DFT results

KLaAs (Imm2, No. 44), at p = 6 GPa
functional: r2SCAN
density of states within about 0.2 eV of the Fermi level: 0.483 states/eV per atom

NbW6Al (P4/mmm), +2.4% biaxial strain in the (001) plane
functional: PBEsol
density of states within about 0.2 eV of the Fermi level: 0.796 states/eV per atom
energy relative to the unstrained cell: 19.52 meV/atom
mean in-plane stress, positive in tension: 8.236 GPa

Pd6NiBi (P4/mmm, No. 123), +2% strain applied along the [001] axis
functional: HSE06
density of states within about 0.2 eV of the Fermi level: 0.416 states/eV per atom
spin polarisation near the Fermi level: -36.21 %
largest spin moment on one atom: 1.545 μB

CaMgSb (I4/mmm, No. 139)
functional: r²SCAN+rVV10
density of states within about 0.2 eV of the Fermi level: 0.209 states/eV per atom

B2 CoFe
functional: LDA
density of states within about 0.2 eV of the Fermi level: 1.001 states/eV per atom
mean Fermi velocity: 3.295 10⁵ m/s
spin polarisation near the Fermi level: -70.93 %
largest spin moment on one atom: 2.563 μB
experiment: ordered moment 3 μB (CuZn type, for Fe, ordered state)

Mn2Fe5Al (I4/mmm, No. 139)
functional: PBEsol+SOC
density of states within about 0.2 eV of the Fermi level: 1.250 states/eV per atom
largest spin moment on one atom: 2.401 μB
largest orbital moment on one atom, in size: 0.050 μB

Zr2Ti2Au (Cmmm)
functional: PBEsol
density of states within about 0.2 eV of the Fermi level: 1.070 states/eV per atom
shear modulus (Hill average): 43.38 GPa
Young's modulus (Hill average): 116.0 GPa
Poisson's ratio (Hill average): 0.337
longitudinal speed of sound in a polycrystal: 4.588 km/s
transverse speed of sound in a polycrystal: 2.275 km/s

Hf6CoGa2 (P-62m)
functional: r2SCAN
density of states within about 0.2 eV of the Fermi level: 1.004 states/eV per atom

HfSi (P6_3/mmc, No. 194)
functional: PBEsol
density of states within about 0.2 eV of the Fermi level: 0.174 states/eV per atom
mean Fermi velocity: 4.403 10⁵ m/s
shear modulus (Hill average): 18.80 GPa
Young's modulus (Hill average): 52.91 GPa
energy relative to the Pnma structure: 770.3 meV/atom
Poisson's ratio (Hill average): 0.407

Co2GaGe (Fm-3m, No. 225), +2.25% strain applied along the [111] axis
functional: PBEsol
density of states within about 0.2 eV of the Fermi level: 0.412 states/eV per atom
mean Fermi velocity: 4.567 10⁵ m/s
spin polarisation near the Fermi level: 26.89 %
largest spin moment on one atom: 0.617 μB
magnetocrystalline anisotropy (positive for an easy axis): -0.006 meV/atom
magnetocrystalline anisotropy per volume (positive for an easy axis): -0.086 MJ/m³

CaAg6Ge2 (P4/mmm, No. 123)
functional: SOGGA
density of states within about 0.2 eV of the Fermi level: 0.273 states/eV per atom

ordered Mg2PdGa0.5Al0.5 (P-6m2, No. 187)
functional: r2SCAN
density of states within about 0.2 eV of the Fermi level: 0.302 states/eV per atom

NbMoIr2Co4 (Amm2)
functional: PBEsol
density of states within about 0.2 eV of the Fermi level: 0.786 states/eV per atom
spin polarisation near the Fermi level: 2.49 %
shear modulus (Hill average): 155.2 GPa
Young's modulus (Hill average): 397.0 GPa
largest spin moment on one atom: 0.230 μB
Poisson's ratio (Hill average): 0.279

La4InSnGe4 (P4/m, No. 83)
functional: PBEsol
remark: doubtful
density of states within about 0.2 eV of the Fermi level: 0.458 states/eV per atom

Sc2RuAu (Fm-3m, No. 225)
functional: HSE06
density of states within about 0.2 eV of the Fermi level: 0.468 states/eV per atom
mean Fermi velocity: 7.126 10⁵ m/s

PdPt4 (C2/m, No. 12)
functional: MS-PBEl
density of states within about 0.2 eV of the Fermi level: 1.821 states/eV per atom